* Cd4SSe3 [P3m1], neutral S interstitial, 32-atom cell, from the pure elements: GGA-PBEsol defect formation energy 1.2 eV
* WC-type tungsten mononitride(11-20), 5.7 Å thick layer: WC work function Φ 4.6 eV [measured: WN (phase not stated): work function = 5 eV (capacitor top electrode material)]
* Pt3NiTi4Si4 [P-43m]: PET-OMat-S (machine-learned potential) V/N 16 Å³/atom
* α-sodium disulfide, bromine dopant on a sulfur site (site 2 of 2), Br doping level: 5.56%: GGA-PBE (remark: doubtful) total magnetic moment per cell 0.105 μ_B, largest atomic spin magnetic moment 0.011 μ_B
* BiSbTe3 [P2/m]: HSE06@PBE calculated smallest valence-to-conduction band gap at the same k-point 0.454 eV
* lead titanate [Cmm2], indium dopant on a titanium site, 25% In doping, -0.5% biaxial strain in the (110) plane: optB88-vdW calculated largest energy gap near the Fermi level 1.915 eV, calculated E_gap (HOMO-LUMO) 0.000 eV
* CuScAsCl [R3m], sheet, 2 layers: r²SCAN magnetic moment per atom 0.2 μB/atom
* CuAgCl2 [P3m1]: GGA-PBEsol (remark: doubtful: it includes the strain energy of another functional's geometry) formation energy -0.4 eV/atom
* magnesium metasilicate(1 0 0) [C2/m], 10.3 Å thick layer: GGA-PBEsol surface energy 1.1 J m-2
* AlBAs2 [R3m]: LDA unit cell dimension a 3.646 Å, lattice constant c 18.46 Å
* HfMoN2 [P-6m2], (11-20) surface, 7.4 Å film: GGA-PBEsol electronic density of states near the Fermi level (within about 0.2 eV) 0.668 states/eV per atom
* Cd2SSe [P4/nmm], (100) surface, 6.0 Å film: GGA-PBEsol electronic density of states near the Fermi level (within about 0.2 eV) 0.298 states/eV per atom